First-principles data

| crystal | space group | case | functional | remark | DOS within ~0.4 eV of E_F [states/eV per atom] |
|---|---|---|---|---|---|
| CsCl-type NiAl | - | neutral Ni vacancy, 32-atom supercell | DFT (PBEsol) | - | 0.422 |
| orthorhombic Ti2CN | Pmmn | neutral H at an interstitial site, 32-atom supercell | DFT-LDA | - | 0.301 |
| rhombohedral ordered GaAs0.2Sb0.8 | R3m | - | r2SCAN meta-GGA | doubtful | 0.026 |
| monoclinic Si5C3 | Pm | neutral Si vacancy (site 3 of 5), 32-atom supercell | PBEsol+D3(BJ) | - | 0.114 |